At the revTPSS level, tetragonal ZrPbO4 (I-4m2, tetragonal) (remark: doubtful: it includes the strain energy of another functional's geometry) shows an energy of mixing from PbO2 and ZrO2 in the I41/amd structure of 26.39 meV/atom.